Calculated properties

InVO₄ (indium vanadate) in I4₁/a, +1.5% [110] uniaxial strain, lateral dimensions fixed; MACE-MPA-0 (machine-learned potential); energy relative to the unstrained cell 1.675 meV/atom; uniaxial stress, positive in tension 3.076 GPa
B₃V₃N₈ in P6̄, -4.5% [11̄00] uniaxial strain, lateral dimensions fixed; PET-MAD-S 1.6 (machine-learned potential); energy relative to the unstrained cell 21.23 meV/atom; uniaxial stress, positive in tension -15.36 GPa
AsSbSeTe2, sheet, +6% biaxial strain in its plane; DFT (PBEsol); energy relative to the unstrained cell 53.44 meV/atom; mean in-plane stress, positive in tension 4.466 N/m
TiTa₃Co₈ in P3m1, +1.5% [0001] uniaxial strain, lateral dimensions fixed; EAM (force field); energy relative to the unstrained cell 2.543 meV/atom; uniaxial stress, positive in tension 4.099 GPa
Ba₃HfZr₂O₉ in Cmmm, [100], [001] shear strain component = +3.6%; SevenNet-0 (machine-learned potential); energy relative to the unstrained cell 5.160 meV/atom; shear stress 3.022 GPa
SnBiSbTe₄, free-standing 2D crystal, uniaxial strain εyy = +1%, y in-plane and ⊥ shortest lattice vector; DFT (PBE); energy relative to the unstrained cell 0.500 meV/atom; uniaxial stress, positive in tension 0.689 N/m
WRu₃O₈ in P2/m, biaxially strained by +4.5% in the (001) plane, cell otherwise fixed; PET-MAD-S 1.6 (machine-learned potential); energy relative to the unstrained cell 61.57 meV/atom; mean in-plane stress, positive in tension 19.00 GPa
GeC (germanium carbide) in P3m1, -1.5% equibiaxial strain in (0001); MACE-MPA-0 (machine-learned potential); energy relative to the unstrained cell 7.482 meV/atom; mean in-plane stress, positive in tension -6.476 GPa
Cd₂HgS₃ in Imm2, -0.75% equibiaxial strain in (001); DFT (PBE); energy relative to the unstrained cell 0.398 meV/atom; mean in-plane stress, positive in tension -0.316 GPa
Co₄AgCu₃ in I4/mmm, uniaxial strain ε = +2.4% along [001]; EAM (force field); energy relative to the unstrained cell 1.395 meV/atom; uniaxial stress, positive in tension 1.590 GPa
ordered Sn₀.₅Ge₀.₂₅Si₀.₂₅ in Pmm2, +1.5% equibiaxial strain in (001); DFT-LDA; energy relative to the unstrained cell 3.782 meV/atom; mean in-plane stress, positive in tension 1.474 GPa
ordered PbS₀.₅Se₀.₅ in R3̄m, [11̄00], [0001] shear strain component = +3%; DFT (PBE); energy relative to the unstrained cell 3.428 meV/atom; shear stress 1.293 GPa
otavite (CdCO3) in R-3c, -3.6% biaxial strain in the (10-10) plane; PBEsol+D3(BJ)-ATM; energy relative to the unstrained cell 12.34 meV/atom; mean in-plane stress, positive in tension -4.915 GPa
MgAl₂H₈ (magnesium alanate), free-standing 2D crystal, +0.5% in-plane biaxial strain; PET-OMAD-S (machine-learned potential); energy relative to the unstrained cell 0.140 meV/atom; mean in-plane stress, positive in tension 0.206 N/m
B₃N₂P in Cm, uniaxial strain ε = -1.2% along [010]; MACE-MPA-0+D3(BJ) (machine-learned potential) (remark: doubtful: it relaxed to a cell whose proportions differ from the given one's by over 8%); energy relative to the unstrained cell 0.993 meV/atom; uniaxial stress, positive in tension -3.526 GPa
MoCrO₆ in Amm2, biaxially strained by +1.5% in the (001) plane, cell otherwise fixed; MACE-MPA-0 (machine-learned potential); energy relative to the unstrained cell 2.819 meV/atom; mean in-plane stress, positive in tension 1.853 GPa
Hf3ZrC2N2 in Pm, +1% uniaxial strain along [001], other dimensions held; MACE-MPA-0 (machine-learned potential); energy relative to the unstrained cell 1.902 meV/atom; uniaxial stress, positive in tension 4.977 GPa
ScIn₂N₃ in Cmc2₁, uniaxial strain ε = +0.5% along [001]; DFT (PBE); energy relative to the unstrained cell 0.108 meV/atom; uniaxial stress, positive in tension 0.613 GPa
TiAl₃C₃ in P6₃/mmc, -1% equibiaxial strain in (0001); MACE-MPA-0 (machine-learned potential); energy relative to the unstrained cell 3.413 meV/atom; mean in-plane stress, positive in tension -5.070 GPa
Si₄Ge₃C in P4̄3m, +1% equibiaxial strain in (111); DFT (PBEsol); energy relative to the unstrained cell 2.462 meV/atom; mean in-plane stress, positive in tension 2.218 GPa
In₂ScAlN₄ in Pm, +1% equibiaxial strain in (100); DFT (PBEsol); energy relative to the unstrained cell 2.423 meV/atom; mean in-plane stress, positive in tension 2.934 GPa
D0a NbNi₃, -1.2% equibiaxial strain in (010); PET-MAD-S 1.6 (machine-learned potential); energy relative to the unstrained cell 4.192 meV/atom; mean in-plane stress, positive in tension -4.620 GPa
Sr2Hf2Pb2Bi in Cc, +3% shear strain between [001] and [010]; PET-OMAD-S (machine-learned potential); energy relative to the unstrained cell 1.113 meV/atom; shear stress 0.414 GPa
MoO₃ (molybdenum trioxide), free-standing 2D crystal, +0.75% in-plane biaxial strain; PET-OMAD-S (machine-learned potential); energy relative to the unstrained cell 0.967 meV/atom; mean in-plane stress, positive in tension 1.127 N/m